amorphous SiO$_2$ with 4.1 OH per 100 Å² of surface, reaction O-H* + AlCl3 → O-AlCl2* + HCl at a full inhibitor layer of (dimethylamino)trimethylsilane (bound by SiMe3(NMe2) + H* → SiC3H9* + C2H7N; 2.8 per nm²), A = 1.45 nm², P = 10 Pa by transition-state theory on rev-vdW-DF2//r2SCAN+rVV10 (remark: not checked against measurements; one patch of a glass that a learned potential made; the slab has a lower form; with estimated vibrations) -> base-10 logarithm of the unimolecular rate constant from the adsorbed state in s⁻¹ at 250 °C 0.3
Si3N4 on Si(111), N atom (bonded to 1 H at 1.01 Å and 2 Si at 1.69 to 1.76 Å; 1.1 Å into the amorphous Si3N4 from the interface) in a stack by HSE (remark: one small model of the interface) -> q_N (IAO, ground state) -1.00 e
interstitial H in a stack of amorphous HfO2 and amorphous SiO2 between TiN(001) electrodes with 1.7 more O per nm², 10.4 Å from the electrode's outer plane at interface 2 (with the amorphous SiO2) and 0.5 Å from the boundary between the oxides, in the amorphous SiO2, 8.6×10¹³ per cm² by HSE (remark: one site in one model; the charge is unsure) -> defect charge state in electronic equilibrium with the electrode -1 e
gaseous SeBr2⁺, doublet, cation of: selenium dibromide by ωB97X-D3(BJ) -> centre-to-ligand Se–Br distance 2.216 Å, Br-Se-Br bond angle 104 deg
single Sn atom on free-standing graphene with a C monovacancy whose 3 edge atoms are substituted by N by rev-vdW-DF2 on r2SCAN+rVV10 geometries (remark: not checked against measurements) -> trans-sheet penetration energy barrier measured from the as-landed position 5.54 eV
Ge(111):Cl, reaction SiH4(g) + Cl* → H* + SiH3Cl(g) (exchange with a surface group; the two bonds swap partners) at a surface Ge atom, 1.25 nm² slab cell by RPBE//r2SCAN+rVV10 (remark: not checked against measurements) -> barrier height referenced to the adsorbed state 2.18 eV, relative energy of the transition state (zero = separated reactants) 2.25 eV, E$_a$,rev (from adsorbed products) 2.55 eV, effective energy barrier including the desorption step (largest climb from any state to any later state) 2.25 eV
LaSi2 (I41/amd), off-center C on Si's site by RPBE + defect scattering theory (remark: not checked against measurements; a host atom left its site as it relaxed) -> average residual resistivity per at.% over crystal directions, dilute limit 22.0 μΩ cm per at.%
interstitial hydrogen in amorphous gallium zinc oxide (Ga:Zn = 2:1), 168-atom supercell, sample 3 by HSE06 (relaxed in HSE06) (remark: a learned potential made the glass; not checked against measurements; the RPA puts such levels lower in energy) -> (+1/-1) CTL below the CBM (minimum-energy site for each charge, hydridic H only at -1) -0.34 eV, +1/-1 transition level depth below the conduction band edge, from the global-minimum site of each charge state -0.19 eV
1,3-dimethylimidazol-2-ylidene adsorbed on Co(0001), with a full layer of H in fcc hollows, intact molecule, surface coverage 1.19 nm^-2 by r2SCAN+rVV10 (remark: at best metastable, as a reacted form is lower in r2SCAN+rVV10; a bond of the surface opens) -> distortion energy of the surface on adsorption 1.06 eV, deformation energy of the adsorbate 0.15 eV, interaction energy of adsorbate and substrate frozen in their adsorbed geometries -2.21 eV, adsorption energy contribution from nonlocal vdW correlation -0.45 eV
the gas-phase dissociative electron attachment e⁻ + Ta(NtBu)Cl → Ta(NtBu)⁻ + Cl by ωB97M-V//ωB97X-D3(BJ) (remark: not checked against measurements; spin-contaminated) -> 0 K thermochemical threshold energy 4.12 eV
bilayer of a-HfO$_2$ on top of a-In$_3$GaZn$_2$O$_8$, In atom (bonded to 6 O at 2.10 to 2.30 Å; 2.4 Å into the amorphous In3GaZn2O8 from the interface) in a stack by HSE (remark: one small model of the interface) -> q_In (IAO, ground state) 1.16 e
amorphous Si3N4 with 4.3 NH2 and 4.3 NH per nm², carrying the product of N-H* + Mo(NtBu)2(NMe2)2 → N-Mo(NtBu)2(NMe2)* + HNMe2, reaction Mo(NtBu)2(NMe2)* + H2 → MoH(NtBu)(NHtBu)(NMe2)*, 2.33 nm² cell by r2SCAN+rVV10 (remark: its edge-sharing tetrahedra may be unusually reactive; one patch of a glass that a learned potential made; the slab has a lower form) -> final-state (FS) bond length of the new H–N bond 1.02 Å, final-state (FS) bond length of the new Mo–H bond 1.81 Å